Simulation summary

According to DFT (r2SCAN), lonsdaleite germanium (+1.5% strain applied along the [1$\bar{1}$00] axis) has a calculated band gap of 0.00 eV.
According to evGW0@r2SCAN, SrCaNCl [#186] has a calculated band gap of 3.78 eV.